Simulation summary

LiPH2Se2 (space group C2/m) | r2SCAN+D4 | density ρ: 2.98 g/cm³ | formation energy with respect to competing phases: 5 meV/atom
In<sub>4</sub>P<sub>4</sub>SZn (space group R3m), (11-20) surface plane | r²SCAN | ionisation energy: 5.42 eV
Na<sub>2</sub>Ni<sub>3</sub>O<sub>5</sub> (space group C2/m) | r2SCAN+U+rVV10 | density ρ: 5.21 g/cm³ | formation energy with respect to competing phases: 26 meV/atom | N(E<sub>F</sub>): 0.26 per eV per atom
Mg3NiGa3 (space group C2/m) | r²SCAN | volume per atom: 17.8 Å^3/atom
CaO<sub>2</sub>V (space group R-3m), (10-14) surface plane, on: cation, u: V 3 | r2SCAN+U with 3 eV on V | ΔE<sub>ads</sub>(CO) at a metal/metalloid cation site: -0.77 eV
BCMoNb (space group Cmcm) | r²SCAN | density ρ: 8.13 g/cm³ | cohesive energy (E<sub>coh</sub>): 7.10 eV atom⁻¹ | N(E<sub>F</sub>): 0.288 per eV per atom
ErNbO4 (space group C2/c) | r²SCAN (remark: 4f moments left out) | magnetization M: 0.00 μ_B/atom
Er6Cu16Al7 (space group Fm-3m) | r²SCAN | density ρ: 8.14 g/cm³ | formation energy with respect to competing phases: -10 meV/atom | N(E<sub>F</sub>): 0.45 per eV per atom
GaITb (space group P-3m1) | optB86b-vdW | volume per atom: 28.6 Å^3/atom
In6WO12 (space group R-3) | r2SCAN+rVV10 | B<sub>0</sub>: 178 GPa
CdCsSe<sub>3</sub>Tm (space group Cmcm) | HSE (remark: 4f levels left out) | computed band gap E<sub>g</sub>: 3.15 eV
Ni<sub>7</sub>Ti<sub>3</sub> (space group C2/m), O in an interstitial position | r²SCAN | binding energy E<sub>b</sub> of one inserted O atom: 2.69 eV | volume change on inserting one O atom: 8.1 Å3 | change in total magnetization of the cell upon insertion of one O atom: 0.00 μ_B
AlIr<sub>3</sub>Y<sub>2</sub> (space group R-3m) | r²SCAN | B<sub>0</sub>: 172 GPa
Ge<sub>2</sub>Ni<sub>4</sub>Y (space group P4<sub>2</sub>/mnm), (301) surface plane, NM calculation | r²SCAN | surface formation energy: 1.69 J/m²
orthorhombic MnNdO<sub>3</sub> | r²SCAN | density ρ: 6.97 g/cm³ | formation energy with respect to competing phases: -55 meV/atom | N(E<sub>F</sub>): 0.10 per eV per atom
CCl<sub>2</sub>N<sub>2</sub>Sr<sub>2</sub> (space group C2/m) | r2SCAN+rVV10 | magnetization M: 0.00 μ_B/atom
CInNb<sub>2</sub> MAX phase (space group P6<sub>3</sub>/mmc) | r²SCAN | density ρ: 8.21 g/cm³ | formation energy with respect to competing phases: -48 meV/atom | cohesive energy (E<sub>coh</sub>): 6.24 eV atom⁻¹ | N(E<sub>F</sub>): 0.42 per eV per atom [measured: density = 8.29 g/cm³ (X-ray diffraction)]
Ba2Sb2O7 (space group Imma) | r2SCAN+rVV10 | computed band gap E<sub>g</sub>: 1.90 eV
RbRu2S2 (space group I4/mmm) | r2SCAN+rVV10 | elongation of the crystal's equilibrium form: 1 | flatness of the minimum-surface-energy crystal shape: 1.78 | percentage of total facet area from the dominant form in the equilibrium morphology: 36 % | weighted surface energy of the Wulff shape: 0.797 J/m² | E<sub>f</sub> of a 5 nm nanoparticle: -0.548 eV atom⁻¹ | degree of sphericity of the equilibrium crystal habit: 0.89
Al<sub>5</sub>Ba<sub>4</sub>Mg<sub>3</sub> (space group P6<sub>3</sub>/mmc) | r2SCAN+rVV10 | shear modulus: 23 GPa | Young's modulus of elasticity: 55 GPa
B<sub>2</sub>Nb<sub>2</sub>Os (space group P4/mnc) | r²SCAN | formation energy per atom: -0.68 eV atom⁻¹
Mg3CdSe4 (space group P-43m) | HSE | computed band gap E<sub>g</sub>: 3.03 eV
Ca2Au6Sb (space group P-3), (21-30) surface | r²SCAN | surface formation energy: 0.72 J/m²
CdZn4Te4S (space group Imm2) | r2SCAN+rVV10 | volume per atom: 27.4 Å^3/atom